Computed values

Formula & Space group & Case & Functional & Summed spin population Σρ(Cl) [electrons] & Summed spin population Σρ(Nb) [electrons] & Summed spin population Σρ(O) [electrons] & Summed spin population Σρ(Zr) [electrons] \\
\hline
monoclinic zirconium(IV) oxide & P21/c & Nb_Zr-Cl_O, defect charge +1, S = 1/2, O position (3 × Zr, d_avg = 2.09 Å), ~C1 point symmetry & r2SCAN on HSE06 geometries & 0.03 & 0.70 & 0.20 & 0.07 \\